Computed values

| formula | space group | case | theory | remark | result |
|---|---|---|---|---|---|
| ordered GeSe$_{0.75}$S$_{0.25}$ | P$\bar{1}$, #2 | Ru interstitial, ordered phase of the alloy | r2SCAN+rVV10 with HSE06 band edges | a lower state may be missing; less sure for a partly filled d or f shell; a charge may not be stable | (2+/1+) double donor level above the valence band 0.45 eV; (2+/1+) double donor level below the conduction band 1.01 eV; (1+/0) donor level above the valence band 0.55 eV; donor ionization energy (1+/0) 0.90 eV; acceptor ionization energy (0/1-) 0.73 eV; (0/1-) acceptor level below the conduction band 0.72 eV |
| WH(O)Cl$_3$ + AlH$_3$ → WH$_2$(O)Cl$_2$ + AlH$_2$Cl TS (ligand exchange, gas phase) | - | on the singlet potential energy surface | ωB97X-V | - | distance between the W and Cl atoms of the bond being broken 2.30 Å; Mayer bond order (MBO) of the W–Cl bond being broken 1.03; distance between the Al and H atoms of the bond being broken 1.59 Å; Mayer bond order (MBO) of the Al–H bond being broken 0.93; W-H distance (forming bond) 3.66 Å; W–H Mayer bond order (forming bond) 0.03 |
| 2H-aluminum nitride | - | Ge-on-Al substitution neighboring a vacancy on the Al sublattice, charge -1, spin 1/2, about Cs symmetry, nucleus: Al with 4 N at 1.87 to 1.93 Å, 1.87 Å from the atom with the most spin, mean of 2 alike | HSE06 | the isotropic part lacks core polarization | isotropic ²⁷Al HFCC -28.5 MHz; ²⁷Al dipolar hyperfine coupling b (A$_∥$ = a$_{iso}$ + 2b) 0.94 MHz |
| α-cristobalite SiO2(101) with 4.9 F per nm² | - | surface F atom (bonded to Zr of the adsorbate; 0.7 Å above the adsorbate-free surface's top heavy atom) beside reacted ZrCp(NMe2)3 (split into C9H17FN2Zr (with F from the slab, with no bond to the surface) and C2H6N (on Si)), coverage 0.61 per nm² | r2SCAN on r2SCAN+rVV10 geometries | other products may be lower | atoms-in-molecules (AIM) charge on F in the ground state -0.75 e; net Bader charge of the core-ionized fluorine atom, core-hole charge included 0.00 e |
| diamond cubic silicon | - | substitutional S neighboring substitutional S, global-minimum configuration found for each charge state | HSE06 | - | lowest principal value of the defect elastic dipole, q = +1, Fermi energy at the valence-band maximum (expansion positive) -4.8 eV; median eigenvalue of P$_{ij}$ for q = +1 and E$_F$ = E$_v$ (positive = lattice expansion) -4.8 eV; most positive principal value of the elastic dipole tensor for charge state +1, Fermi level pinned at the VBM (positive for an expansive defect) 8.7 eV |
| dissociation of adsorbed CH$_3$CH$_2$I into adsorbed CH$_3$CHI and H on (CH$_3$)$_3$CN-precovered Mo(110) (2.9 (CH$_3$)$_3$CN per nm²) | - | A = 1.75 nm² | optB88-vdW//rev-vdW-DF2 | not checked against measurements | ΔE$_{rxn}$ (species adsorbed separately) 1.45 eV |
| amorphous In-Ga-O with In:Ga = 3:1 | - | Ga atom (neighbours O at 1.91, 1.94, 2.01 and 2.11 Å; H at 1.60 Å; nearest metal Ga at 3.11 Å; 1.6 Å from the defect) at interstitial H (charge -1; as H on metal; nearest metals Ga at 1.6 Å, Ga at 2.9 Å, In at 2.9 Å, In at 3.0 Å and Ga at 3.2 Å) | LAK on r2SCAN geometries | such values missed their lab check; a learned potential made the glass; usually not the lowest form at this charge | C_Q(⁷¹Ga) 17.5 MHz; quadrupolar asymmetry 0.25 |
| amorphous In-Ga-Zn oxide (In:Ga:Zn = 3:2:1) | - | O atom (bonded to 2 In and 1 Ga; 2.46 Å from the defect) at an O vacancy holding one H (charge -1; as H on metal; the missing O was bonded to 3 In; nearest metals In at 1.9 Å, In at 2.0 Å, In at 2.4 Å, In at 3.0 Å and Ga at 3.5 Å) | LAK on r2SCAN geometries | such values missed their lab check; a learned potential made the glass; metals trap two of the electrons, and in HSE06 such forms are almost never as stable as charge +1 | ¹⁷O quadrupole coupling C_Q (eQV_zz/h) 5.52 MHz |